Formula, System, Method, "Shortest N–H distance between the molecule and the surface (N in the molecule, H in the surface) [Å]", Adsorbate net charge from Bader analysis [e]
α-cristobalite SiO2(101) surface with a single-silanol density of 4.9 nm⁻², "tetrakis(ethylmethylamido)hafnium adsorbed, 1.63 nm² of surface per supercell", r²SCAN+rVV10, 1.64, 0.16